First-principles data

first intermediate in the aqueous cleavage of the Si-P bond of SiH2(OH)-PH2 (a cluster model of phosphorus-doped silicon) by water (helped by H3PO4), 3 further explicit waters, etchant at 1 mol/L, associative path; at this point: with the bond whole; ωB97M-V/SMD//B3LYP-D4; Wiberg bond index (WBI) for the Si-P bond to the departing group 0.78; intrinsic atomic orbital (IAO) charge on the Si center 1.09 e; leaving-phosphorus IAO charge 0.41 e